Computed values

crystal & space group & method & modulus of rigidity (G) [GPa] & Young's modulus of elasticity [GPa] \\
\hline
FeHfSi & Pnma & r2SCAN & 104 & 258 \\
Sc$_{4}$Ge$_{3}$ & I$\bar{4}$3d & r²SCAN+rVV10 & 57 & 141 \\
Na2HgSnS4 & I-4 & r2SCAN & 8 & 23 \\
Cd2Ga2Se5 & P21 & r²SCAN+rVV10 & 20 & 50 \\
MgBi$_{2}$O$_{5}$ & Pbca & r2SCAN & 47 & 123 \\
SnGe3 & P-4m2 & r2SCAN & 42 & 103 \\
cubic pyrochlore calcium pyrotantalate & - & r²SCAN+rVV10 & 109 & 268 \\
La10MgTi7O30 & P3 & r²SCAN+rVV10 & 83 & 213 \\
MnTaOF5·4H2O & P21 & r²SCAN+U+rVV10 & 16 & 37 \\
Ga$_{2}$Cs$_{2}$Sb$_{2}$O$_{7}$ & P$\bar{3}$m1 & r2SCAN & 20 & 53 \\
Sr$_{8}$As$_{5}$Te & I$\bar{4}$ & r²SCAN+rVV10 & 24 & 60 \\
Ta$_{2}$Se & P4/nmm & r2SCAN & 36 & 90 \\
MoTi & Cmmm & r2SCAN & 42 & 117 \\
SrHfGeO5 & C2/c & r2SCAN & 49 & 129 \\
NiZrGe & Pnma & r2SCAN & 90 & 228 \\
IrSb2 & P21/c & r2SCAN & 82 & 204 \\
indium antimony telluride & Immm & r²SCAN+rVV10 & 27 & 68 \\
langasite-type SnGa$_{5}$La$_{3}$O$_{14}$ & - & r²SCAN+rVV10 & 48 & 130 \\
In$_{3}$Cu$_{2}$Sr$_{3}$ & Cmcm & r2SCAN & 17 & 43 \\
Rh$_{5}$B$_{4}$ & P6$_{3}$/mmc & r2SCAN & 92 & 248 \\
InSbBr$_{6}$ & C2 & r²SCAN+rVV10 & 8 & 19 \\
ZnTiZrN & Cmcm & r2SCAN & 107 & 262 \\
FeCo6In3 & P21/m & r2SCAN & 70 & 180 \\
Ti3GaC & Pm-3m & PBEsol & 106 & 263 \\
CaHf15Si16 & Cm & r2SCAN & 95 & 234 \\
Fe2MoO4 & Cm & r2SCAN & 49 & 135 \\
SnGa$_{2}$MgN$_{4}$ & Pc & r2SCAN & 86 & 220 \\
VMoO5 & P4/n & r²SCAN+U+rVV10 & 37 & 83 \\
Al$_{11}$Ba & I4$_{1}$/amd & r2SCAN & 31 & 80 \\
BaCuGa2 & Cmcm & r²SCAN+rVV10 & 28 & 73 \\
Ba2Mg7 & R-3m & r²SCAN+rVV10 & 15 & 39 \\
Hf$_{4}$N$_{5}$ & I4/m & r2SCAN & 150 & 369 \\